r²SCAN shifted to the HSE06 gap gives Na3PaNp2N6 in C2/m a calculated onset energy in excess of the band gap E_g of 0.13 eV, a direct absorption onset at α = 10 μm⁻¹ of 2.54 eV, a direct optical absorption coefficient α at λ = 589 nm of 0.00 per μm and an ideal PCE at 0.5 μm absorber thickness (direct transitions only) of 13.6 %.